At the DFT-r2SCAN level, a neutral vacant O site (Va_O) in BaZr(BO₃)₂ (space group R3̄c) shows a change of the net moment by a vacancy of 0.00 μB.

According to r²SCAN+D4, a neutral vacant Te site (Va_Te) in Ge₃Te₄ (space group R3̄m) has a change of the net moment by a vacancy of 0.00 μB.

At the r²SCAN+U level, a neutral O vacancy in rutile TiO2 (space group P42/mnm) shows a change of the net moment by a vacancy of 2 μB.

At the DFT-r2SCAN level, a neutral vacant O site (Va_O) in Sr₈Rh₃RuO₁₆ (space group I4̄) shows a change of the net moment by a vacancy of 0.10 μB.

At the r²SCAN+U level, a neutral vacant vanadium site (Va_V) in Mn₂VO₅ (space group Pnma) shows a change of the net moment by a vacancy of -1 μB.

At the r²SCAN+rVV10 level, a neutral Se vacancy in Cu2MnSiSe4 (space group Pmn21) shows a change of the net moment by a vacancy of 0.00 μB.

According to r²SCAN+U, a neutral vacant Mo site (Va_Mo) in β′-MoO₃ (space group P2₁/c) has a change of the net moment by a vacancy of 2 μB.

At the DFT-r2SCAN level, a neutral vacant Te site (Va_Te) in Sb₃AsTe₃ (space group R3m) shows a change of the net moment by a vacancy of 0.00 μB.